First-principles data

r2SCAN gives the 3d core orbital of strontium in Sr₆CaMg₅ (Cmmm, No. 65) (reference: strontium, in space group 225) a binding energy from the Fermi level of 133.55 eV, a binding energy shift of -0.65 eV, an initial state part of the shift of -0.60 eV and a screening part of the shift of -0.05 eV.

r2SCAN gives the 3d core orbital of antimony in Sr₂Ti₂Sb₂OF₂ (I4/mmm, No. 139) (reference: antimony, in space group 166) a binding energy from the Fermi level of 527.23 eV, a binding energy shift of -0.97 eV, an initial state part of the shift of -1.25 eV and a screening part of the shift of 0.28 eV.

r2SCAN gives the 2p core orbital of silicon in C40 VSi₂ (P6₄22, No. 181) (reference: silicon, in space group 227) a binding energy from the Fermi level of 99.10 eV, a binding energy shift of 0.31 eV, an initial state part of the shift of 0.59 eV and a screening part of the shift of -0.28 eV.

r2SCAN predicts that the 4f core orbital of tantalum in NiTa₃S₆ (P6₃22, No. 182) (reference: tantalum, in space group 229) has a binding energy from the Fermi level of 22.97 eV, a binding energy shift of 1.37 eV, an initial state part of the shift of 1.30 eV and a screening part of the shift of 0.07 eV.

r2SCAN gives the Si 2p core level of Co2AlSi2 (P-3m1) (reference: silicon, in space group 227) a binding energy from the Fermi level of 99.51 eV, a binding energy shift of 0.72 eV, an initial state part of the shift of 0.87 eV and a screening part of the shift of -0.15 eV.

r2SCAN predicts that the 3d core orbital of germanium in WGe₂ (Pnma, No. 62) (reference: germanium, in space group 227) has a binding energy from the Fermi level of 29.08 eV, a binding energy shift of -0.28 eV, an initial state part of the shift of -0.13 eV and a screening part of the shift of -0.16 eV.

r2SCAN predicts that the Sr 3d core level of Sr5V3O12(O2) (P63/m) (reference: strontium, in space group 225) has a binding energy from the Fermi level of 131.86 eV, a binding energy shift of -2.34 eV, an initial state part of the shift of -3.60 eV and a screening part of the shift of 1.27 eV.

r2SCAN gives the Y 3d core level of YPd (Cmcm) (reference: yttrium, in space group 194) a binding energy from the Fermi level of 156.17 eV, a binding energy shift of 0.37 eV, an initial state part of the shift of 0.08 eV and a screening part of the shift of 0.29 eV.